Task: estimate the HSE result for Ni5InTe (P4/mmm).
Answer: density of states within about 0.2 eV of the Fermi energy 0.398 states/eV per atom, Hill-averaged shear modulus G_H 42.48 GPa, isotropic Young's modulus in the Voigt–Reuss–Hill (VRH) scheme 116.4 GPa, c11 185.1 GPa, c12 114.6 GPa and c13 140.5 GPa

Task: estimate the HSE result for BaLaCu2Sn2 (P-3m1, trigonal).
Answer: density of states within about 0.2 eV of the Fermi energy 0.322 states/eV per atom

Task: estimate the GGA-PBEsol result for Mo3RhAl4 (Cmmm).
Answer: density of states within about 0.2 eV of the Fermi energy 0.600 states/eV per atom, Hill-averaged shear modulus G_H 74.45 GPa, isotropic Young's modulus in the Voigt–Reuss–Hill (VRH) scheme 197.1 GPa, ν (Hill average) 0.324, speed of sound (longitudinal, polycrystalline) 6.335 km s⁻¹ and isotropic aggregate V_S 3.233 km s⁻¹

Task: estimate the r²SCAN result for Ta2Co (I4/mcm, tetragonal).
Answer: density of states within about 0.2 eV of the Fermi energy 0.833 states/eV per atom, directionally averaged bare plasma frequency 3.700 eV, in-plane Drude plasma frequency 3.769 eV, Drude plasma energy ħω_p along the c axis 3.558 eV, product of resistivity and electron mean free path, averaged over directions 12.23 10⁻¹⁶ Ω m² and ab-plane ρ × λ 12.01 10⁻¹⁶ Ω m²

Task: estimate the r²SCAN result for Y2NBi (P4/nmm) (-2% biaxial strain in the (110) plane).
Answer: density of states within about 0.2 eV of the Fermi energy 0.075 states/eV per atom, E_strained − E_unstrained 11.55 meV atom⁻¹ and half-trace of the in-plane stress tensor (compression negative) -4.151 GPa

Q: What does LAK give for TaWMoAs3 (R3) (on the lattice of TaWMoP3)?
A: The density of states within about 0.2 eV of the Fermi energy is 0.485 states/eV per atom.

Task: estimate the HSE03 result for L12 TiAl3 (Pm-3m) (+1% biaxial strain in the (001) plane, other dimensions held).
Answer: density of states within about 0.2 eV of the Fermi energy 0.530 states/eV per atom, mean Fermi speed 5.541 10⁵ m/s, E_strained − E_unstrained 2.458 meV atom⁻¹ and half-trace of the in-plane stress tensor (compression negative) 2.549 GPa

Q: What does HSE give for TaWRu4Ag2 (C2/m, monoclinic)?
A: The density of states within about 0.2 eV of the Fermi energy is 0.487 states/eV per atom.

Task: estimate the HSE result for TaZn3 (P4/mmm, tetragonal).
Answer: density of states within about 0.2 eV of the Fermi energy 0.203 states/eV per atom, Hill-averaged shear modulus G_H 65.51 GPa, isotropic Young's modulus in the Voigt–Reuss–Hill (VRH) scheme 165.9 GPa, c11 225.3 GPa, c12 67.49 GPa and c13 91.26 GPa

Task: estimate the LDA result for CaYC4 (Cmmm) (+2% uniaxial strain along [001]).
Answer: density of states within about 0.2 eV of the Fermi energy 0.161 states/eV per atom

Q: What does HSE give for Ta5Zn (P-62m, hexagonal)?
A: The density of states within about 0.2 eV of the Fermi energy is 1.051 states/eV per atom.

Q: What does r²SCAN give for TiMo2Si2C5 (R3m, rhombohedral)?
A: The density of states within about 0.2 eV of the Fermi energy is 0.405 states/eV per atom.

Q: What does MS-PBEl give for La2NiSi3 (Pmm2, orthorhombic)?
A: The density of states within about 0.2 eV of the Fermi energy is 0.459 states/eV per atom.

Task: estimate the GGA-PBEsol result for Pt2Al3 (P-3m1, trigonal).
Answer: density of states within about 0.2 eV of the Fermi energy 0.173 states/eV per atom

Task: estimate the HSE result for SrAgIn (Imm2, orthorhombic) ((001)-plane biaxial strain: -1.5%).
Answer: density of states within about 0.2 eV of the Fermi energy 0.468 states/eV per atom, E_strained − E_unstrained 2.881 meV atom⁻¹ and half-trace of the in-plane stress tensor (compression negative) -0.987 GPa

Q: What does TASK give for BaPdO3 (Pm-3m, cubic)?
A: The density of states within about 0.2 eV of the Fermi energy is 0.994 states/eV per atom.

Task: estimate the HLE17 result for Pb3SiGe4 (R3m, rhombohedral).
Answer: density of states within about 0.2 eV of the Fermi energy 0.293 states/eV per atom

Q: What does optB86b-vdW give for PdPt2Sb2 (R-3m, rhombohedral) (ε = +2% along [1-100], all other strain components zero)?
A: The density of states within about 0.2 eV of the Fermi energy is 0.379 states/eV per atom.

Q: What does LDA give for AlZr3 (P-6m2, hexagonal) (in the MgZr3 lattice)?
A: The density of states within about 0.2 eV of the Fermi energy is 1.399 states/eV per atom and the mean Fermi speed is 2.372 10⁵ m/s.

Task: estimate the r²SCAN result for CsCl-type RhAl ((110)-plane biaxial strain: -1%).
Answer: density of states within about 0.2 eV of the Fermi energy 0.259 states/eV per atom, mean Fermi speed 5.905 10⁵ m/s, E_strained − E_unstrained 3.470 meV atom⁻¹ and half-trace of the in-plane stress tensor (compression negative) -4.330 GPa

Task: estimate the HSE result for TaTi2W3C3 (P3m1, trigonal).
Answer: density of states within about 0.2 eV of the Fermi energy 0.302 states/eV per atom

Q: What does OFR2 give for NbVTa2 (Fm-3m, cubic)?
A: The density of states within about 0.2 eV of the Fermi energy is 1.562 states/eV per atom and the mean Fermi speed is 4.536 10⁵ m/s.

Q: What does LAK give for AlGa3N2As2 (P3m1, trigonal)?
A: The density of states within about 0.2 eV of the Fermi energy is 0.060 states/eV per atom.

Q: What does r²SCAN+SOC give for Ti2ZnGa3 (R-3m, rhombohedral) (in the Zr2ZnGa3 lattice)?
A: The density of states within about 0.2 eV of the Fermi energy is 0.618 states/eV per atom.